DFT results

| compound | symmetry | functional | harmonic mean of the directional hole effective masses [m_e] | maximum local spin moment [μB] |
|---|---|---|---|---|
| Na$_3$MnCl$_5$ | I4/mcm | r2SCAN meta-GGA | 2.428 | 4.382 |